According to r2SCAN+U, Na5MnO4 (Pmn2_1, No. 31) (at T = 300 K) has a percentage ratio of third-order to harmonic forces under classical thermal sampling of 23, a percentage contribution of four-phonon processes to the scattering of heat-carrying phonons of 15 and a tunnelling contribution as a percentage of thermal conductivity of 28. At the r2SCAN level, CaZnOSe (P6_3mc, No. 186) (at T = 300 K) shows a percentage ratio of third-order to harmonic forces under classical thermal sampling of 22, a percentage contribution of four-phonon processes to the scattering of heat-carrying phonons of 12 and a tunnelling contribution as a percentage of thermal conductivity of 2. According to r2SCAN, Si2ON2 (Cmc2_1, No. 36) (at T = 600 K) has a percentage ratio of third-order to harmonic forces under classical thermal sampling of 16, a percentage contribution of four-phonon processes to the scattering of heat-carrying phonons of 11 and a tunnelling contribution as a percentage of thermal conductivity of 1. According to r2SCAN, La3SiN4F (Pnma, No. 62) (at T = 300 K) has a percentage ratio of third-order to harmonic forces under classical thermal sampling of 14, a percentage contribution of four-phonon processes to the scattering of heat-carrying phonons of 7 and a tunnelling contribution as a percentage of thermal conductivity of 17. According to r2SCAN+U+rVV10, Cs3Mo2Cl9 (P63/mmc) (at 300 K) has a percentage ratio of third-order to harmonic forces under classical thermal sampling of 22, a percentage contribution of four-phonon processes to the scattering of heat-carrying phonons of 12 and a tunnelling contribution as a percentage of thermal conductivity of 20. At the r2SCAN+U+rVV10 level, Mn5CrO12 (C2/m, No. 12) (at T = 600 K) shows a percentage ratio of third-order to harmonic forces under classical thermal sampling of 18 and a percentage contribution of four-phonon processes to the scattering of heat-carrying phonons of 9. According to r2SCAN+rVV10, BaPdS2 (Cmcm, No. 63) (at T = 600 K) has a percentage ratio of third-order to harmonic forces under classical thermal sampling of 29, a percentage contribution of four-phonon processes to the scattering of heat-carrying phonons of 27 and a tunnelling contribution as a percentage of thermal conductivity of 14. At the r2SCAN level, Nb3Au2 (I4/mmm) (at 600 K) shows a percentage ratio of third-order to harmonic forces under classical thermal sampling of 19, a percentage contribution of four-phonon processes to the scattering of heat-carrying phonons of 12 and a tunnelling contribution as a percentage of thermal conductivity of 4. According to r2SCAN, Ba3Hf2TiO9 (P-3m1) (at 300 K) has a percentage ratio of third-order to harmonic forces under classical thermal sampling of 13, a percentage contribution of four-phonon processes to the scattering of heat-carrying phonons of 9 and a tunnelling contribution as a percentage of thermal conductivity of 9. According to r2SCAN, ZnS (P6_3mc, No. 186) (at T = 600 K) has a percentage ratio of third-order to harmonic forces under classical thermal sampling of 29, a percentage contribution of four-phonon processes to the scattering of heat-carrying phonons of 32 and a tunnelling contribution as a percentage of thermal conductivity of 6. According to r2SCAN+U, Ca2MnInO5 (P2_1, No. 4) (at T = 300 K) has a percentage ratio of third-order to harmonic forces under classical thermal sampling of 17, a percentage contribution of four-phonon processes to the scattering of heat-carrying phonons of 14 and a tunnelling contribution as a percentage of thermal conductivity of 20. According to r2SCAN+rVV10, Ba3LaInS6 (R-3c, No. 167) (at T = 600 K) has a percentage ratio of third-order to harmonic forces under classical thermal sampling of 26, a percentage contribution of four-phonon processes to the scattering of heat-carrying phonons of 8 and a tunnelling contribution as a percentage of thermal conductivity of 25. According to r2SCAN, InAsO4 (I4_1/amd, No. 141) (at T = 300 K) has a percentage ratio of third-order to harmonic forces under classical thermal sampling of 14, a percentage contribution of four-phonon processes to the scattering of heat-carrying phonons of 9 and a tunnelling contribution as a percentage of thermal conductivity of 7. At the r2SCAN level, MgCd2ZnO4 (Imma) (at 300 K) shows a percentage ratio of third-order to harmonic forces under classical thermal sampling of 18, a percentage contribution of four-phonon processes to the scattering of heat-carrying phonons of 11 and a tunnelling contribution as a percentage of thermal conductivity of 13. According to r2SCAN, double perovskite Ca2ScTaO6 (at T = 600 K) has a percentage ratio of third-order to harmonic forces under classical thermal sampling of 21, a percentage contribution of four-phonon processes to the scattering of heat-carrying phonons of 14 and a tunnelling contribution as a percentage of thermal conductivity of 29. According to r2SCAN+rVV10, ordered CdTe0.8S0.2 (R3m, No. 160) (at T = 300 K) has a percentage ratio of third-order to harmonic forces under classical thermal sampling of 25, a percentage contribution of four-phonon processes to the scattering of heat-carrying phonons of 35 and a tunnelling contribution as a percentage of thermal conductivity of 4. According to r2SCAN+rVV10, GeO (Pmn2_1, No. 31) (at T = 300 K) has a percentage ratio of third-order to harmonic forces under classical thermal sampling of 17, a percentage contribution of four-phonon processes to the scattering of heat-carrying phonons of 14 and a tunnelling contribution as a percentage of thermal conductivity of 1. At the r2SCAN+U level, ZnMo2O4 (Fd-3m, No. 227) (at T = 600 K) shows a percentage ratio of third-order to harmonic forces under classical thermal sampling of 23, a percentage contribution of four-phonon processes to the scattering of heat-carrying phonons of 23 and a tunnelling contribution as a percentage of thermal conductivity of 4. At the r2SCAN+rVV10 level, SrMg2Bi2 (P-3m1, No. 164) (at T = 300 K) shows a percentage ratio of third-order to harmonic forces under classical thermal sampling of 21, a percentage contribution of four-phonon processes to the scattering of heat-carrying phonons of 12 and a tunnelling contribution as a percentage of thermal conductivity of 1. According to r2SCAN+U, 6H-perovskite Ba3CoSb2O9 (at T = 300 K) has a percentage ratio of third-order to harmonic forces under classical thermal sampling of 16, a percentage contribution of four-phonon processes to the scattering of heat-carrying phonons of 23 and a tunnelling contribution as a percentage of thermal conductivity of 20. According to r2SCAN+rVV10, PdS2 (C2/m) (at 600 K) has a percentage ratio of third-order to harmonic forces under classical thermal sampling of 26, a percentage contribution of four-phonon processes to the scattering of heat-carrying phonons of 20 and a tunnelling contribution as a percentage of thermal conductivity of 2. According to r2SCAN+rVV10, BaGa2Te4 (Cccm, No. 66) (at T = 600 K) has a percentage ratio of third-order to harmonic forces under classical thermal sampling of 29, a percentage contribution of four-phonon processes to the scattering of heat-carrying phonons of 14 and a tunnelling contribution as a percentage of thermal conductivity of 11. At the r2SCAN level, Nd2Be2SiO7 (P-421m) (at 300 K) shows a percentage ratio of third-order to harmonic forces under classical thermal sampling of 14, a percentage contribution of four-phonon processes to the scattering of heat-carrying phonons of 4 and a tunnelling contribution as a percentage of thermal conductivity of 6. At the r2SCAN level, CrN2 (P-6m2, No. 187) (at T = 600 K) shows a percentage ratio of third-order to harmonic forces under classical thermal sampling of 14, a percentage contribution of four-phonon processes to the scattering of heat-carrying phonons of 3 and a tunnelling contribution as a percentage of thermal conductivity of 0.00.